{"formula": "TiVGeSi3", "sg": "No. 5", "xc": "DFT-PBE", "density of states within about 0.2 eV of the Fermi level [states/eV per atom]": 0.348}
{"formula": "PtCu3", "sg": "No. 10", "xc": "DFT (LDA)", "density of states within about 0.2 eV of the Fermi level [states/eV per atom]": 0.352}
{"formula": "CoB", "sg": "Pnma", "case": "(100) surface, 10.2 Å film", "xc": "DFT-PBE", "remark": "doubtful", "density of states within about 0.2 eV of the Fermi level [states/eV per atom]": 0.563}
{"formula": "AgCrSeTe", "sg": "No. 160", "xc": "DFT-PBEsol", "density of states within about 0.2 eV of the Fermi level [states/eV per atom]": 0.436, "mean Fermi velocity [10⁵ m/s]": 3.679, "spin polarisation near the Fermi level [%]": 97.15, "largest spin moment on one atom [μB]": 3.093}
{"formula": "LiIrGa2", "case": "(110) film, around 8 Å in thickness", "xc": "rev-vdW-DF2", "density of states within about 0.2 eV of the Fermi level [states/eV per atom]": 0.404}
{"formula": "FeNiB2", "sg": "P21/m", "case": "(010) surface, 10.6 Å film", "xc": "rev-vdW-DF2", "remark": "doubtful", "density of states within about 0.2 eV of the Fermi level [states/eV per atom]": 0.437}
{"formula": "hcp Cu", "sg": "P63/mmc", "case": "(0001) surface, 4.2 Å film", "xc": "DFT-PBE", "remark": "doubtful", "density of states within about 0.2 eV of the Fermi level [states/eV per atom]": 0.355}
{"formula": "IrGe", "case": "(001) film, around 9 angstroms thick, outermost germanium swapped out for lead", "xc": "rSCAN", "density of states within about 0.2 eV of the Fermi level [states/eV per atom]": 0.558}
{"formula": "(110) CoAgAl2 surface", "sg": "No. 123", "case": "4.1 Å thick", "xc": "DFT-PBE", "density of states within about 0.2 eV of the Fermi level [states/eV per atom]": 0.634, "largest spin moment on one atom [μB]": 0.670}
{"formula": "AgCuPdSn", "sg": "No. 31", "xc": "DFT-PBE", "density of states within about 0.2 eV of the Fermi level [states/eV per atom]": 0.362}
{"formula": "MoCo2B4", "sg": "No. 71", "xc": "DFT-PBE", "density of states within about 0.2 eV of the Fermi level [states/eV per atom]": 0.276}
{"formula": "(100) Mn2Cu3 surface", "sg": "No. 12", "case": "3.7 Å thick", "xc": "DFT-PBE", "density of states within about 0.2 eV of the Fermi level [states/eV per atom]": 0.673, "spin polarisation near the Fermi level [%]": -56.88, "largest spin moment on one atom [μB]": 4.095}
{"formula": "ZnGeCSe", "sg": "No. 160", "xc": "vdW-DF2", "remark": "doubtful", "density of states within about 0.2 eV of the Fermi level [states/eV per atom]": 0.033}
{"formula": "Ti2Ga", "sg": "P63/mmc", "xc": "LDA (VWN)", "density of states within about 0.2 eV of the Fermi level [states/eV per atom]": 1.202}
{"formula": "(11-20) 1H-CaAlSi surface", "case": "10.5 Å thick", "xc": "DFT-PBEsol", "density of states within about 0.2 eV of the Fermi level [states/eV per atom]": 0.467}
{"formula": "TiSnS2Se2", "sg": "No. 6", "case": "sheet, number of layers: 2", "xc": "PBE+D3(BJ)", "density of states within about 0.2 eV of the Fermi level [states/eV per atom]": 0.209}
{"formula": "(110) B2 RuTi surface", "case": "6.5 Å thick", "xc": "revPBE", "density of states within about 0.2 eV of the Fermi level [states/eV per atom]": 0.744}
{"formula": "(100) NbReSi4 surface", "sg": "No. 12", "case": "11.9 Å thick", "xc": "DFT-PBE", "density of states within about 0.2 eV of the Fermi level [states/eV per atom]": 0.486}
{"formula": "hexagonal diamond Sn", "sg": "P63/mmc", "case": "(0001) surface, 18.9 Å film, hydrogen-capped", "xc": "DFT-PBEsol", "remark": "doubtful", "density of states within about 0.2 eV of the Fermi level [states/eV per atom]": 0.026}
{"formula": "(110) Y2PtZn surface", "sg": "No. 123", "case": "10.1 Å thick", "xc": "DFT-PBEsol", "density of states within about 0.2 eV of the Fermi level [states/eV per atom]": 0.806}
{"formula": "(10-10) VTaC2 surface", "sg": "No. 166", "case": "5.3 Å thick", "xc": "DFT-PBE", "density of states within about 0.2 eV of the Fermi level [states/eV per atom]": 0.498}
{"formula": "(100) SrAg2As2 surface", "sg": "No. 129", "case": "11.0 Å thick", "xc": "revPBE+D3(BJ)", "density of states within about 0.2 eV of the Fermi level [states/eV per atom]": 0.237}
{"formula": "(100) VRuN surface", "sg": "No. 119", "case": "8.1 Å thick", "xc": "DFT-PBE", "density of states within about 0.2 eV of the Fermi level [states/eV per atom]": 0.734}
{"formula": "Li2AgSn2", "case": "(001) film, roughly 10 angstroms thick, using the ordered phase's crystallographic axes", "xc": "DFT-PBE", "remark": "doubtful", "density of states within about 0.2 eV of the Fermi level [states/eV per atom]": 0.524}
{"formula": "(001) Cu2Sb-type MnAlGe surface", "sg": "No. 129", "case": "17.5 Å thick", "xc": "DFT-PBEsol", "density of states within about 0.2 eV of the Fermi level [states/eV per atom]": 0.575, "spin polarisation near the Fermi level [%]": -23.36, "largest spin moment on one atom [μB]": 2.053}
{"formula": "TiAl", "sg": "No. 164", "xc": "DFT-PBE", "density of states within about 0.2 eV of the Fermi level [states/eV per atom]": 0.768, "mean Fermi velocity [10⁵ m/s]": 3.677}
{"formula": "(110) L21 Co2ZrGa surface", "case": "6.3 Å thick", "xc": "DFT-PBEsol", "density of states within about 0.2 eV of the Fermi level [states/eV per atom]": 0.705, "largest spin moment on one atom [μB]": 0.000}
{"formula": "YAuPb", "sg": "F-43m", "case": "(110) surface, 11.9 Å film", "xc": "DFT-PBEsol", "density of states within about 0.2 eV of the Fermi level [states/eV per atom]": 0.458}
{"formula": "TiSi", "sg": "Cmmm", "case": "(010) surface, 16.4 Å film", "xc": "DFT-PBE", "density of states within about 0.2 eV of the Fermi level [states/eV per atom]": 0.648}
{"formula": "Ag", "case": "(0001) film, around 14 angstroms thick, outermost silver swapped out for titanium", "xc": "vdW-DF-C09", "density of states within about 0.2 eV of the Fermi level [states/eV per atom]": 0.900, "spin polarisation near the Fermi level [%]": 14.81, "largest spin moment on one atom [μB]": 0.877}
{"formula": "(010) Nb2WCN2 surface", "sg": "No. 38", "case": "13.3 Å thick", "xc": "DFT-PBE", "density of states within about 0.2 eV of the Fermi level [states/eV per atom]": 0.351}
{"formula": "(110) ScVMnCo surface", "sg": "No. 99", "case": "8.3 Å thick", "xc": "DFT-PBEsol", "remark": "doubtful", "density of states within about 0.2 eV of the Fermi level [states/eV per atom]": 1.101}